Simulation summary

According to PBEsol, Ti₂NbVO₈ (Pmmm) has an E_f of -2.84 eV atom⁻¹.

At the r2SCAN level, lithium orthoantimonate (Pmn2₁) (remark: doubtful: it includes the strain energy of another functional's geometry) shows an E_f of -2.01 eV atom⁻¹.